First-principles data

Formula & Symmetry & System & Functional & Remark & ω$_{max}$(Γ) [cm-1] \\
\hline
Ba$_{4}$SnSiSe$_{8}$ & Pm & in the Ba$_{4}$SnSiS$_{8}$ lattice & DFT-PBEsol & without LO-TO splitting & 440 \\
Sn$_{2}$TiSe$_{4}$Te$_{2}$ & C2/m & at 3 gigapascals & rVV10 & without LO-TO splitting & 242 \\